{"formula": "cubic Sc2O3", "sg": "No. 206", "case": "iridium substituting for scandium, 8a site, CN = 6 (O), d_avg = 2.12 Å", "xc": "r²SCAN with HSE06 band edges", "remark": "spin-orbit coupling matters here, and is left out; less sure for a partly filled d or f shell; the host's gap may be too narrow", "transition level above valence band (+3/+2) [eV]": 0.89, "transition level below conduction band (+3/+2) [eV]": 4.80, "transition level above valence band (+2/+1) [eV]": 1.68, "transition level below conduction band (+2/+1) [eV]": 4.02, "transition level above valence band (+1/0) [eV]": 2.38, "transition level below conduction band (+1/0) [eV]": 3.32}
{"formula": "O3 Pb1 Zr1", "sg": "No. 55", "case": "nitrogen in an interstitial position", "xc": "r²SCAN with HSE06 band edges", "remark": "a lower state may be missing; the host's gap is unsure; the guest may have taken a host atom's site", "transition level above valence band (-1/-3) [eV]": 2.41, "transition level below conduction band (-1/-3) [eV]": 1.45}
{"formula": "Mg1 Se2 Zn1", "sg": "No. 115", "case": "antimony substituting for magnesium, ordered alloy", "xc": "DFT-HSE06", "remark": "a charge may not be stable; the host's gap may be too narrow", "transition level above valence band (+3/+2) [eV]": 0.15, "transition level below conduction band (+3/+2) [eV]": 2.79}
{"formula": "Hf1 O4 Zr1", "sg": "No. 4", "case": "iron in an interstitial position, ordered alloy", "xc": "r²SCAN with HSE06 band edges", "remark": "a lower state may be missing; less sure for a partly filled d or f shell; a charge may not be stable; the host's gap may be too narrow", "transition level above valence band (+1/0) [eV]": 4.17, "transition level below conduction band (+1/0) [eV]": 1.54, "transition level above valence band (0/-1) [eV]": 4.28, "transition level below conduction band (0/-1) [eV]": 1.42}